Co2CuGe2 (cobalt copper germanide) (Pmma), double counting: fixed, kelvin: 600 by r²SCAN+DMFT at 600 K with a fixed double counting, paramagnetic -> paramagnet's gap by DMFT 0.0 eV, mass enhancement by DMFT 1.37, paramagnet's largest lasting local moment along one axis by DMFT 0.21 μB